First-principles data

r2SCAN meta-GGA run on Sc3PtCu2In3 in #189 finished: maximum ρλ over the transport axes = 36.6 ×10⁻¹⁶ Ω m²